CeCsSiSe4 in P212121, no. 19 by r²SCAN+rVV10 -> net spin moment 0.14 μ_B/atom
PtIrRhMn in Pmmm, no. 47 by r²SCAN -> net spin moment 0.00 μ_B/atom